DFT results

PBEsol on r2SCAN geometries run on Nb2N (space group P-31m), dissolved Ag, rich limits set by the pure elements or spontaneous vacancies, ignoring other compounds (remark: not checked against measurements) finished: equilibrium activation energy of diffusion as an interstitial, from its most stable site (Nb-rich) = 4.66 eV, equilibrium activation energy of diffusion as an interstitial, from its most stable site (N-rich) = 6.27 eV
PBEsol on r2SCAN geometries run on MoSi₂ (space group I4/mmm, tetragonal), Ag dissolved, chemical potentials bounded by the elemental phases or spontaneous vacancy formation, competing compounds not considered (remark: not checked against measurements; may not be converged with the cell's size; this route is in doubt) finished: equilibrium activation energy of diffusion as an interstitial, from its most stable site (Mo-rich) = 7.05 eV, equilibrium activation energy of diffusion as an interstitial, from its most stable site (Si-rich) = 6.81 eV
PBEsol on r2SCAN geometries run on NTa (space group P6̄m2, hexagonal), Ni dissolved, chemical potentials bounded by the elemental phases or spontaneous vacancy formation, competing compounds not considered (remark: not checked against measurements) finished: equilibrium activation energy of diffusion as an interstitial, from its most stable site (Ta-rich) = 7.16 eV, equilibrium activation energy of diffusion as an interstitial, from its most stable site (N-rich) = 9.83 eV
r²SCAN run on CTi (space group Fm3̄m, cubic), Cu dissolved, chemical potentials bounded by the elemental phases or spontaneous vacancy formation, competing compounds not considered (remark: not checked against measurements) finished: equilibrium activation energy of diffusion as an interstitial, from its most stable site (Ti-rich) = 4.81 eV, equilibrium activation energy of diffusion as an interstitial, from its most stable site (C-rich) = 4.01 eV
optB86b-vdW on r2SCAN geometries run on Ta4N3 (space group I4/mmm), dissolved Al, an ordered alloy, rich limits set by the pure elements or spontaneous vacancies, ignoring other compounds (remark: not checked against measurements) finished: equilibrium activation energy of diffusion as an interstitial, from its most stable site (Ta-rich) = 8.13 eV, equilibrium activation energy of diffusion as an interstitial, from its most stable site (N-rich) = 8.92 eV
r²SCAN run on Hf (space group P6₃/mmc, hexagonal), Ru dissolved (remark: this method missed its lab check; this route is in doubt) finished: equilibrium activation energy of diffusion as an interstitial, from its most stable site = 1.64 eV
PBEsol on r2SCAN geometries run on Ta (space group Im3̄m, cubic), Si dissolved (remark: the same calculation in r2SCAN missed its lab check) finished: equilibrium activation energy of diffusion as an interstitial, from its most stable site = 3.49 eV
r²SCAN run on Mo₂N (space group I4₁/amd, tetragonal), Cu dissolved, chemical potentials bounded by the elemental phases or spontaneous vacancy formation, competing compounds not considered (remark: not checked against measurements; the host's order may not be its lowest; the perfect host can distort, which makes this less sure; a lower, rearranged form of the interstitial may be missing; this route is in doubt) finished: equilibrium activation energy of diffusion as an interstitial, from its most stable site (Mo-rich) = 5.09 eV, equilibrium activation energy of diffusion as an interstitial, from its most stable site (N-rich) = 5.11 eV
optB86b-vdW on r2SCAN geometries run on NiSi (space group Pnma, orthorhombic), Ga dissolved, chemical potentials bounded by the elemental phases or spontaneous vacancy formation, competing compounds not considered (remark: not checked against measurements) finished: equilibrium activation energy of diffusion as an interstitial, from its most stable site (Ni-rich) = 4.82 eV, equilibrium activation energy of diffusion as an interstitial, from its most stable site (Si-rich) = 3.84 eV
PBEsol on r2SCAN geometries run on HfN (space group Fm-3m), dissolved Zn, rich limits set by the pure elements or spontaneous vacancies, ignoring other compounds (remark: not checked against measurements) finished: equilibrium activation energy of diffusion as an interstitial, from its most stable site (Hf-rich) = 7.73 eV, equilibrium activation energy of diffusion as an interstitial, from its most stable site (N-rich) = 9.63 eV
PBEsol on r2SCAN geometries run on NTi (space group Fm3̄m, cubic), Ru dissolved, chemical potentials bounded by the elemental phases or spontaneous vacancy formation, competing compounds not considered (remark: not checked against measurements) finished: equilibrium activation energy of diffusion as an interstitial, from its most stable site (Ti-rich) = 6.40 eV, equilibrium activation energy of diffusion as an interstitial, from its most stable site (N-rich) = 8.94 eV
PBEsol on r2SCAN geometries run on Si₂Ti (space group Fddd, orthorhombic), Ni dissolved, chemical potentials bounded by the elemental phases or spontaneous vacancy formation, competing compounds not considered (remark: not checked against measurements) finished: equilibrium activation energy of diffusion as an interstitial, from its most stable site (Ti-rich) = 2.13 eV, equilibrium activation energy of diffusion as an interstitial, from its most stable site (Si-rich) = 2.39 eV